| Crystal | Symmetry | Case | Theory | Remark | Result |
|---|---|---|---|---|---|
| monoclinic HfO<sub>2</sub> | P2<sub>1</sub>/c | vacant Hf site, charge -4 | r2SCAN meta-GGA | such values missed their lab check, which had only other elements; the frozen core may make Hf's shifts 10 to 20% too large | defect-induced change in the 4f binding energy of one hafnium atom 3.1 Å from the center of the defect (initial-state model, relative to the perfect crystal) -1.20 eV; initial-state Hf 4f BE shift vs. pristine bulk (one atom at 3.3 Å from the defect center, lower-valued of 2 distinct environments there) -1.04 eV; initial-state ΔE<sub>B</sub>(Hf 4f) w.r.t. perfect crystal (one atom at r = 3.3 Å from defect center, higher-valued of 2 site types at this r) -0.89 eV; initial-state Hf 4f BE shift vs. pristine bulk (one atom at 3.4 Å from the defect center, lower-valued of 2 distinct environments there) -1.08 eV; hafnium 4f initial-state chemical shift in binding energy, referenced to the perfect lattice and averaged over the 2 atoms in the higher-valued of 2 distinct sets lying 3.4 Å from the centre of the defect -0.88 eV; defect-induced change in the 4f binding energy of one hafnium atom 3.5 Å from the center of the defect (initial-state model, relative to the perfect crystal) -0.88 eV |
| ordered Hf<sub>0.5</sub>Zr<sub>0.5</sub>O<sub>2</sub> | Pc | C replacing O neighboring a vacant O site, polar orthorhombic phase, Hf and Zr in alternate (001) planes, charge 0, on the O site with 2 Zr at 2.03 to 2.16 Å and 1 Hf at 2.13 Å and the O site with 2 Zr at 2.04 to 2.16 Å and 1 Hf at 2.13 Å | r2SCAN meta-GGA | such values missed their lab check, which had only other elements | defect-induced change in the 4f binding energy of one hafnium atom 4.9 Å from the center of the defect (initial-state model, relative to the perfect crystal) 0.24 eV |